First-principles data

compound; case; method; remark; initial-state chemical shift of the O 1s binding energy from its mean in the defect-free film [eV]; initial-state chemical shift of the O 1s XPS binding energy from the same atom's defect-free value [eV]
low-density amorphous InGaZnO4 (5.53 g/cm³); "O atom (bonded to 2 In and 2 Zn; 3.43 Å from the defect) at interstitial H (charge -1; as a hydroxyl; nearest metals Ga at 2.6 Å, Ga at 2.7 Å, Zn at 2.8 Å, In at 2.9 Å and In at 3.0 Å)"; DFT (r2SCAN); "not checked against measurements; a learned potential made the glass; metals trap two of the electrons, and in HSE06 such forms are almost never as stable as charge +1; includes a lasting rearrangement of the glass; without the cell's charged background, about 0.2 eV higher per unit of positive charge; with the core hole its sign may differ"; 0.14; -0.23